First-principles data

| Compound | Case | Functional | Bader atomic charge q(Hf) in the electronic ground state [e] | Hf Bader charge (core-hole state, incl. hole charge) [e] |
|---|---|---|---|---|
| chlorinated m-HfO₂(1̄11) slab with Cl densities of 2.3 nm⁻² (terminal) and 6.9 nm⁻² (bridging) | surface Hf atom (bonded to 4 O and 3 Cl, and to O of the adsorbate; 1.9 Å below the adsorbate-free surface's top heavy atom) beside intact adsorbed HCOOH, coverage 0.76 per nm² | r2SCAN on r2SCAN+rVV10 geometries | 2.61 | 2.70 |